## BiLiO3 (R-3)
r²SCAN+D4 results
volume per atom: 12.3 Å³ per atom